{"formula": "bixbyite In2O3", "sg": "Ia-3", "xc": "the study of doping limits (r2SCAN, against HSE06's band edges)", "p-type doping limit above the valence-band top [eV]": 0.94, "n-type doping limit below the conduction-band bottom [eV]": -2.18}
{"formula": "ThCl2", "sg": "P63/mmc", "xc": "r2SCAN+rVV10", "volume [Å³/atom]": 27.3}